* MoTiV2 (No. 225), (110) face, film thickness 8.6 Å: r2SCAN electron work function 4.55 eV
* IrLiSn4 (No. 69), Cu at the Li position, 1 out of 4: HSE06 D(E) averaged from about 0.4 eV below to about 0.4 eV above E_F 0.180 states/eV per atom
* CdHg3MgTe5 (No. 44), (010) face, film thickness 6.9 Å: AM05 calculated band gap 1.19 eV
* S2V (No. 160): rVV10 D(E) averaged from about 0.4 eV below to about 0.4 eV above E_F 0.454 states/eV per atom, electron spin polarization in an energy window around E_F -40.35 %, G_H 27.59 GPa, VRH Young's modulus 69.88 GPa, maximum local spin moment 0.784 μ_B, ν_H 0.266
* In3SbTe2 (No. 71): HSE06 D(E) averaged from about 0.2 eV below to about 0.2 eV above E_F 0.258 states/eV per atom
* NbS2Se6W3 (No. 44), neutral missing S atom, calculated in a cell of 24 atoms: r2SCAN+rVV10 average outward displacement of the defect's nearest neighbors 0.122 Å, maximum atomic displacement in the host lattice 0.376 Å
* Br3ClGeRb2 (No. 71), (100) face, film thickness 5.2 Å: PBEsol+D3(BJ) (remark: doubtful: it includes the strain energy of another functional's geometry) E_surf 0.26 J m-2
* GeSe3Sn2 (No. 156), (11-20) face, film thickness 8.2 Å: PBEsol E_surf 0.31 J m-2